Crystal	Symmetry	Case	Method	Remark	Result	lab value
hexagonal Bi2CrS4	P63/mmc	-	r2SCAN+rVV10	-	formation enthalpy -0.49 eV per atom	-
hexagonal ZrSi2N4	P61	-	DFT (r2SCAN)	-	formation enthalpy -1.34 eV per atom	-
TiIr3O8	P2	-	DFT (r2SCAN)	-	formation enthalpy -1.44 eV per atom	-
MnGeTe2	Pmn21	-	r2SCAN+rVV10	-	calculated E_gap 0.29 eV	-
monoclinic Mg7V5O12	Cm	-	r2SCAN+U	-	volume per atom 9.6 Å3/atom	-
monoclinic RbLiFe2O4	P21/c	-	r2SCAN+U	-	formation enthalpy -1.82 eV per atom	-
trigonal MgCdSi	P3	-	DFT (r2SCAN)	-	density 4.29 g/cc; energy above the convex hull of competing phases 115 meV/atom; E_coh 2.47 eV per atom; DOS at the Fermi level 0.14 per eV per atom	-
orthorhombic PtAl4Ge5	Pmma	-	DFT (r2SCAN)	-	net magnetization 0.00 μB per atom	-
M-yttrium niobate	-	-	DFT (r2SCAN)	-	density 5.53 g/cc; energy above the convex hull of competing phases -113 meV/atom; E_coh 7.12 eV per atom	density 5.52 g/cm³
orthorhombic Mg2TaO4	Pnnm	-	DFT (r2SCAN)	-	net magnetization 0.00 μB per atom	-
triclinic SrAl3B	P-1	-	DFT (r2SCAN)	-	formation enthalpy -0.10 eV per atom	-
orthorhombic BeMnFeO4	Pnma	-	r2SCAN+U	-	calculated E_gap 1.11 eV	-
rutile MoO2	P42/mnm	-	r2SCAN+U	-	density 6.13 g/cc; energy above the convex hull of competing phases -94 meV/atom; DOS at the Fermi level 0.10 per eV per atom	MoO2 (tugarinovite, P21/c): density 6.58 g/cm³ (calculated from X-ray cell)
monoclinic In2GeO2	P21	-	DFT (r2SCAN)	-	volume per atom 20.7 Å3/atom	-
triclinic BiMoSbSe5	P1	-	r2SCAN+rVV10	-	density 6.13 g/cc; energy above the convex hull of competing phases 54 meV/atom; E_coh 3.56 eV per atom	-
monoclinic Mn2SiO5	C2/c	-	DFT (r2SCAN)	-	elastic shear modulus 67 GPa; Young's modulus (Y) 177 GPa	-
NaBrF2	R-3m	-	DFT (r2SCAN)	-	net magnetization 0.00 μB per atom	-
hexagonal Sc2Ge	P-62m	spin-unpolarized	DFT (r2SCAN)	-	formation enthalpy -0.74 eV per atom	-
OsGa2	I4/mmm	-	r2SCAN+rVV10	-	net magnetization 0.00 μB per atom	-
monoclinic LaRuSiO5	P21	-	DFT (r2SCAN)	-	net magnetization 0.00 μB per atom	-
orthorhombic YReN3	Pnma	-	DFT (r2SCAN)	-	volume per atom 11.5 Å3/atom	-
tetragonal Ti3Mn4Al	P4/mmm	-	DFT (r2SCAN)	-	volume per atom 14.3 Å3/atom	-
rhombohedral Fe6WO12	R-3	-	hybrid DFT (HSE06)	-	formation enthalpy -1.76 eV per atom	-
Li2BeO2	Ibam	-	DFT (r2SCAN)	-	formation enthalpy -2.37 eV per atom	-
V2GaSn	I4/mmm	-	DFT (r2SCAN)	-	volume per atom 16.8 Å3/atom	-
orthorhombic YNiTiS5	Pbam	-	r2SCAN+rVV10	-	net magnetization 0.12 μB per atom	-
GdTaO4	P2/c	-	hybrid DFT (HSE06)	-	calculated Eg (direct) 6.08 eV	-
cubic MoAl12	Im-3	-	DFT (r2SCAN)	-	volume per atom 16.5 Å3/atom	-
orthorhombic IrO(AsO4)	P212121	-	r2SCAN+rVV10	-	volume per atom 13.2 Å3/atom	-
rhombohedral YCoCdZn3	R3m	-	DFT (r2SCAN)	the magnetic order is undecided	maximum local moment m_max 0.75 Bohr magnetons; magnetization 0.00 T; unsigned degree of spin polarisation at EF 0.00 %; energy of the lowest non-ferromagnetic order relative to the ferromagnetic state -0.9 meV per magnetic atom	-
BaBe3O4	P-62c	(10-11) surface	DFT (r2SCAN)	-	surface energy 1.20 J/m²	-
cubic Co3RhIn4	Im-3m	double counting: fixed, bands: r2scan, kelvin: 600	r2SCAN+DMFT at 600 K with a fixed double counting	-	smaller of the magnetic-ion shares of the valence and conduction band edge states in DMFT, taken as 0 when no gap exists or a wide band sets it 0.00 %	-